Sb2Se3 [C2/m] | r²SCAN+rVV10 and r²SCAN | strongest IR peak position: 86 cm⁻¹ | intensity of the strongest IR band: 1340 km/mol | summed IR intensity ΣI_IR: 2864 km/mol | highest polar LO phonon frequency: 211 cm⁻¹